Task: estimate the PBEsol result for GaAl₄N₅ in I4̄ (+2% uniaxial strain along [110]).
Answer: volume 10.7 Å³ per atom